Relaxed structures from a DFT study of Pt on Si's site next to Sn on Si's site in Si (Fd-3m)

They can include metastable forms, forms that only their symmetry keeps from distorting, and reference structures, such as a clean host or a free molecule. Many lattices were held, and may come from another functional. Learned potentials proposed many of the starting structures, and made any amorphous part.

A supercell with the defect (1 Pt, 214 Si and 1 Sn atoms, charge +2), relaxed in r2SCAN:
216
Lattice="16.3327 0 0 0 0 16.3327 0 -16.3327 0" pbc="T T T"
Si 11.68 -4.872 0.535
Pt 8.693 -1.932 0.573
Si 0.683 -15.648 0.68
Si 6.109 -15.631 0.653
Si 11.568 -15.65 0.709
Si 3.401 -12.928 0.672
Si 8.846 -12.918 0.679
Si 14.288 -12.933 0.683
Si 0.685 -10.215 0.674
Si 6.121 -10.21 0.68
Si 11.573 -10.21 0.679
Si 3.403 -7.486 0.683
Si 8.849 -7.502 0.682
Si 14.309 -7.503 0.67
Si 0.684 -4.767 0.679
Si 6.121 -4.766 0.7
Si 3.393 -2.041 0.679
Si 14.308 -2.043 0.682
Si 10.21 -14.268 2.042
Si 15.669 -14.274 2.038
Si 2.045 -11.57 2.044
Si 7.485 -11.563 2.041
Si 12.935 -11.566 2.04
Si 4.749 -8.861 2.039
Si 10.21 -8.857 2.042
Si 15.664 -8.856 2.045
Si 7.45 -6.172 2.037
Si 2.043 -6.126 2.04
Si 4.749 -3.4 2.039
Sn 10.232 -3.41 2.047
Si 15.664 -3.403 2.042
Si 2.038 -0.678 2.041
Si 12.983 -0.642 2.039
Si 4.754 -14.28 2.053
Si 12.955 -6.15 2.05
Si 7.448 -0.615 2.075
Si 3.399 -15.652 3.402
Si 8.877 -15.63 3.417
Si 14.325 -15.619 3.411
Si 0.688 -12.922 3.405
Si 6.125 -12.923 3.401
Si 11.578 -12.918 3.409
Si 3.395 -10.213 3.405
Si 8.845 -10.209 3.406
Si 14.294 -10.207 3.403
Si 0.683 -7.487 3.403
Si 6.096 -7.515 3.41
Si 11.564 -7.491 3.399
Si 3.398 -4.768 3.407
Si 14.298 -4.759 3.398
Si 6.12 -2.061 3.405
Si 0.684 -2.04 3.406
Si 8.71 -4.864 3.503
Si 11.68 -1.897 3.51
Si 2.041 -14.288 4.767
Si 7.472 -14.281 4.772
Si 12.934 -14.284 4.766
Si 4.76 -11.567 4.767
Si 10.209 -11.564 4.765
Si 15.654 -11.566 4.766
Si 7.484 -8.851 4.766
Si 2.04 -8.847 4.766
Si 12.932 -8.846 4.765
Si 4.758 -6.127 4.766
Si 10.211 -6.148 4.787
Si 15.654 -6.125 4.764
Si 2.042 -3.402 4.765
Si 7.45 -3.398 4.811
Si 12.955 -3.411 4.788
Si 4.76 -0.669 4.767
Si 15.66 -0.677 4.765
Si 10.206 -0.642 4.817
Si 6.127 -15.654 6.129
Si 0.684 -15.65 6.129
Si 3.404 -12.93 6.126
Si 8.856 -12.926 6.128
Si 14.295 -12.925 6.129
Si 0.681 -10.207 6.126
Si 6.123 -10.209 6.127
Si 11.571 -10.207 6.128
Si 3.399 -7.489 6.127
Si 8.841 -7.503 6.141
Si 14.292 -7.485 6.124
Si 0.683 -4.764 6.125
Si 11.564 -4.761 6.129
Si 3.403 -2.045 6.125
Si 8.849 -2.044 6.14
Si 14.309 -2.032 6.142
Si 11.58 -15.621 6.157
Si 6.096 -4.772 6.153
Si 4.762 -14.289 7.489
Si 10.207 -14.275 7.504
Si 15.653 -14.29 7.488
Si 2.041 -11.568 7.487
Si 7.48 -11.569 7.488
Si 12.931 -11.566 7.488
Si 10.208 -8.856 7.495
Si 4.761 -8.847 7.486
Si 15.653 -8.847 7.486
Si 2.04 -6.127 7.486
Si 7.484 -6.127 7.49
Si 12.932 -6.126 7.485
Si 4.75 -3.4 7.5
Si 10.21 -3.403 7.495
Si 15.664 -3.406 7.495
Si 2.044 -0.678 7.485
Si 7.485 -0.679 7.492
Si 12.934 -0.677 7.493
Si 3.401 -15.651 8.847
Si 8.846 -15.649 8.85
Si 0.682 -12.929 8.848
Si 6.125 -12.93 8.849
Si 3.403 -10.209 8.847
Si 14.294 -10.208 8.846
Si 0.681 -7.488 8.846
Si 6.123 -7.489 8.848
Si 11.571 -7.489 8.845
Si 8.845 -4.767 8.848
Si 14.294 -4.765 8.846
Si 6.121 -2.041 8.848
Si 11.573 -2.04 8.849
Si 14.295 -15.65 8.852
Si 11.573 -12.923 8.856
Si 8.851 -10.216 8.855
Si 3.395 -4.766 8.852
Si 0.685 -2.035 8.854
Si 2.04 -14.29 10.208
Si 7.486 -14.289 10.207
Si 12.933 -14.289 10.21
Si 4.761 -11.569 10.208
Si 10.207 -11.576 10.215
Si 15.653 -11.569 10.207
Si 2.041 -8.848 10.207
Si 7.48 -8.849 10.207
Si 12.931 -8.849 10.205
Si 4.76 -6.128 10.206
Si 10.209 -6.127 10.203
Si 15.654 -6.127 10.205
Si 2.045 -3.405 10.209
Si 7.485 -3.403 10.202
Si 12.935 -3.401 10.204
Si 4.763 -0.678 10.205
Si 10.21 -0.678 10.203
Si 15.65 -0.679 10.212
Si 0.678 -15.651 11.569
Si 11.567 -15.654 11.568
Si 6.118 -15.644 11.561
Si 3.4 -12.929 11.568
Si 8.843 -12.935 11.574
Si 14.293 -12.931 11.57
Si 0.681 -10.209 11.568
Si 6.125 -10.21 11.569
Si 11.573 -10.218 11.561
Si 3.404 -7.488 11.569
Si 8.856 -7.49 11.565
Si 14.295 -7.491 11.564
Si 0.688 -4.766 11.56
Si 6.125 -4.763 11.562
Si 11.579 -4.771 11.557
Si 3.401 -2.033 11.568
Si 8.846 -2.04 11.557
Si 14.288 -2.045 11.572
Si 4.763 -14.289 12.928
Si 10.217 -14.291 12.929
Si 15.652 -14.291 12.929
Si 2.04 -11.569 12.929
Si 7.486 -11.568 12.928
Si 12.933 -11.571 12.928
Si 10.207 -8.865 12.914
Si 4.762 -8.85 12.928
Si 15.653 -8.849 12.929
Si 2.042 -6.128 12.926
Si 7.473 -6.133 12.92
Si 12.934 -6.128 12.922
Si 4.754 -3.415 12.919
Si 10.211 -3.404 12.906
Si 15.669 -3.4 12.913
Si 2.04 -0.677 12.928
Si 7.484 -0.677 12.909
Si 12.927 -0.673 12.932
Si 14.291 -15.655 14.294
Si 3.397 -15.646 14.284
Si 8.82 -15.646 14.285
Si 0.679 -12.93 14.29
Si 6.119 -12.922 14.283
Si 11.567 -12.929 14.293
Si 3.401 -10.208 14.289
Si 8.846 -10.211 14.288
Si 14.295 -10.213 14.288
Si 0.684 -7.49 14.288
Si 6.127 -7.49 14.293
Si 11.58 -7.519 14.259
Si 3.4 -4.763 14.291
Si 8.878 -4.779 14.269
Si 14.325 -4.772 14.258
Si 11.568 -2.071 14.288
Si 0.683 -2.041 14.287
Si 6.11 -2.014 14.271
Si 2.04 -14.289 15.649
Si 7.484 -14.27 15.649
Si 12.927 -14.294 15.644
Si 4.763 -11.566 15.649
Si 10.21 -11.565 15.65
Si 15.65 -11.574 15.65
Si 12.934 -8.855 15.649
Si 2.045 -8.847 15.65
Si 10.206 -6.178 15.614
Si 4.761 -6.127 15.641
Si 15.66 -6.127 15.648
Si 2.038 -3.403 15.649
Si 7.451 -3.435 15.588
Si 12.983 -3.4 15.613
Si 4.745 -0.678 15.65
Si 10.209 -0.667 15.637
Si 15.659 -0.678 15.65
Si 7.485 -8.854 15.65
